* Li4IBrCl2 (Pmn21): HSE06 computed energy gap 5.87 eV